DFT results

YLuSi2O7 in C2 | LDA (remark: doubtful: it includes the strain energy of another functional's geometry) | formation energy -3.54 eV/atom
CoPd2Si6 in Immm | MACE-MPA-0 (machine-learned potential) | formation energy -0.28 eV/atom
SbMoN in P4/nmm | LDA (remark: doubtful: it includes the strain energy of another functional's geometry) | formation energy 0.31 eV/atom
CoAuCu2Zn4 in Pmmm | WC (remark: doubtful: it includes the strain energy of another functional's geometry) | formation energy -0.08 eV/atom
Pb3Se2Te in C2/m, no. 12, C2/m-type ordering | LAK (remark: doubtful: it includes the strain energy of another functional's geometry) | formation energy -0.62 eV/atom
Ag3Na3K2Se4 in Cm, no. 8 | RPBE (remark: doubtful: it includes the strain energy of another functional's geometry) | formation energy -0.79 eV/atom
Zn2SSe in P-4m2 | r²SCAN (remark: doubtful: it includes the strain energy of another functional's geometry) | formation energy -0.91 eV/atom
NiCu3TlAs10 in R3m | GGA-PBE | formation energy 0.05 eV/atom